DFT results

SnO$_2$ with an amorphous structure, reaction Sn-O + H2O → Sn-OH + H-O of one molecule with one Sn-O bond, at the activated complex for one 1.97 Å bond taken because it yields a low product, the attacked Sn being bonded to 5 O and the leaving O to 2 Sn at an angle of 142° to that bond / r2SCAN+rVV10 (remark: a learned potential made the glass; other bonds change too; the attacked bond doesn't fully break) / imaginary wavenumber with the rest of the glass held still 734 cm-1 / distance from the attacked Sn to the leaving O 2.04 Å / distance from the attacked Sn to the molecule's O 2.50 Å / distance from the molecule's O to the transferred H 1.14 Å / distance from the leaving O to the transferred H 1.34 Å